Computed values

[r2SCAN meta-GGA] Ca6PdAg (I4/mmm, No. 139): C_abs/V of a small sphere in water (400–700 nm) = 62 μm²/μm³, C_abs/V of a small sphere in water (700–1350 nm) = 5.2 μm²/μm³
[r2SCAN meta-GGA] La2Pd4CuSb3 (P-4m2, No. 115): C_abs/V of a small sphere in water (400–700 nm) = 19 μm²/μm³, C_abs/V of a small sphere in water (700–1350 nm) = 8.0 μm²/μm³